{"compound": "O₇OsPr₃", "space_group": "Cmcm", "system": "Os-189 Mossbauer data", "method": "DFT-r2SCAN", "Os isomer shift relative to a ¹⁸⁹Ir source [mm/s]": 0.00}
{"compound": "CaNa₄O₁₈P₆", "space_group": "C2/c", "method": "DFT-r2SCAN", "CBM effective mass [m0]": 0.53}
{"compound": "AgBr₆RbZr", "space_group": "P3̄1c", "method": "DFT-HSE06", "calculated band gap [eV]": 3.16}
{"compound": "La2Pt4SbAs3", "space_group": "P-4m2", "method": "DFT-r2SCAN", "mean atomic volume [A^3/atom]": 20.7}
{"compound": "Li2SrP2O7", "space_group": "R32", "method": "DFT-HSE06", "calculated minimum direct band gap [eV]": 6.86, "calculated band gap with SOC [eV]": 6.82}
{"compound": "Ru₂Si₂Zr", "space_group": "I4/mmm", "method": "DFT-r2SCAN", "reflectivity at 450 nm [%]": 46, "reflectivity at 550 nm [%]": 43, "reflectivity at 633 nm [%]": 44, "reflectivity at 650 nm [%]": 45}
{"compound": "CuLaY₂", "space_group": "P4mm", "method": "DFT-r2SCAN", "product of resistivity and electron mean free path along the least favourable axis [×10⁻¹⁶ Ω m²]": 83.3, "spin polarization P of the electric current [%]": -6}
{"compound": "AsCa₂Ga₃Pt₄", "space_group": "P4̄m2", "method": "DFT-r2SCAN", "per-atom electron population of the occupied Pt(5d) states": 9.0, "normalized first moment of the occupied Pt 5d projected density of states about EF [eV]": -3.78, "per-atom electron population of the occupied Ga(4s) states": 1.3, "normalized first moment of the occupied Ga 4s projected density of states about EF [eV]": -6.95, "per-atom electron population of the occupied Ga(4p) states": 2.3, "normalized first moment of the occupied Ga 4p projected density of states about EF [eV]": -3.63}
{"compound": "BaBiSb", "space_group": "P2₁/m", "method": "r²SCAN+rVV10", "mean net atomic charge of Ba from Bader analysis [e]": 1.25, "mean net atomic charge of Bi from Bader analysis [e]": -0.52, "mean net atomic charge of Sb from Bader analysis [e]": -0.73}
{"compound": "C₁₄H₂₈MnN₂O₁₂S₂", "space_group": "P1̄", "method": "r²SCAN+rVV10", "VB1–VB2 splitting in the spin channel of the VBM [eV]": 0.34, "energy spacing ΔE between the α- and β-spin valence-band tops [eV]": 1.27}
{"compound": "AgBi2InSe5", "space_group": "Cmc21", "method": "r²SCAN+SOC", "SOC-induced valence-band spin splitting [meV]": 0.00, "CB spin splitting [meV]": 110, "CB spin-splitting coefficient α [eV Å]": 1.3}
{"compound": "HfZn3", "space_group": "P63/mmc", "method": "DFT-r2SCAN", "Hf 5d PDOS at EF (states/eV/Hf atom)": 1.13, "Zn 3d PDOS at EF (states/eV/Zn atom)": 0.017}
{"compound": "Ge₃Ir₄TiY₂", "space_group": "P4̄m2", "method": "DFT-r2SCAN", "unscreened Drude plasma frequency ħω_p [eV]": 2.82, "unscreened plasma energy (minimum over polarisation directions) [eV]": 1.91, "lowest-energy plasmon [eV]": 17.83, "αs (opaque sample) [%]": 51, "luminous transmittance T_lum for a 10 nm thin film [%]": 26, "hyperbolic bandwidth [eV]": 0.00}
{"compound": "YPtGe", "space_group": "Pnma", "method": "DFT-r2SCAN", "11 component of the elastic stiffness tensor in Voigt notation [GPa]": 189, "12 component of the elastic stiffness tensor in Voigt notation [GPa]": 67.6, "13 component of the elastic stiffness tensor in Voigt notation [GPa]": 80.5, "22 component of the elastic stiffness tensor in Voigt notation [GPa]": 234, "23 component of the elastic stiffness tensor in Voigt notation [GPa]": 131, "33 component of the elastic stiffness tensor in Voigt notation [GPa]": 219}
{"compound": "AsRhTi", "space_group": "P6̄2m", "method": "DFT-r2SCAN", "absorption cross section per unit volume of a small sphere in water from 400 to 700 nm [μm²/μm³]": 12, "absorption cross section per unit volume of a small sphere in water from 700 to 1350 nm [μm²/μm³]": 4.7}
{"compound": "C13H9BrN2", "space_group": "P-1", "method": "DFT-HSE06", "calculated minimum direct band gap [eV]": 2.31, "calculated band gap with SOC [eV]": 2.31}